Simulation summary

formula & symmetry & case & method & remark & E_form [eV] \\
\hline
ordered In0.8Al0.2P0.4As0.6 & Imm2 & neutral phosphorus vacancy (next to 4 In), 30-atom cell, from the pure elements & HSE06 hybrid DFT & doubtful: it includes the strain energy of another functional's geometry & 3.1 \\
cotunnite-type MnF2 & Pnma & neutral Mn vacancy, 24-atom cell, Mn-rich & DFT (PBEsol) & not the ground state & 1.8 \\
BaAu3Bi3 & P63/m & neutral Bi vacancy, 28-atom cell, from the pure elements & PET-OMat-S (machine-learned potential) & - & 0.9 \\
BaPdGa6 & P4/mmm & neutral gallium-on-palladium antisite defect, 32-atom cell, from the pure elements & MACE-MPA-0 (machine-learned potential) & - & 1.3 \\
KCdSbCl6 & P312 & neutral interstitial potassium, 27-atom cell, from the pure elements & DFT (PBEsol) & doubtful: two programs disagree under PBEsol & -0.7 \\
K2CaSnO4 & P2/m & neutral tin vacancy, 32-atom cell, from the pure elements & HSE06 hybrid DFT & doubtful: it includes the strain energy of another functional's geometry & 10.5 \\
Al6As5Sb & R3 & neutral Al vacancy (site 4 of 4), 48-atom cell, from the pure elements & r2SCAN meta-GGA & - & 4.7 \\
Ti6IrPd & Pm-3 & neutral palladium vacancy, 32-atom cell, from the pure elements & HSE06 hybrid DFT & doubtful: it includes the strain energy of another functional's geometry & 4.1 \\
Ag5Al & Cmmm & neutral Ag vacancy (site 2 of 3), 36-atom cell, Ag-rich & DFT (PBEsol) & - & 0.9 \\
Zr5AgIn3 & P63/mcm & neutral Zr vacancy (14-fold site), 36-atom cell, from the pure elements & r2SCAN+SOC & - & 2.5 \\
CsVP2S7 & C2 & neutral sulfur-on-phosphorus antisite defect, 33-atom cell, from the pure elements & r2SCAN+D3(BJ) & doubtful: it includes the strain energy of another functional's geometry & 2.8 \\
I & P2/c & neutral Cu interstitial, 32-atom cell, from the pure elements & r2SCAN+D3(BJ) & doubtful: it includes the strain energy of another functional's geometry & 0.7 \\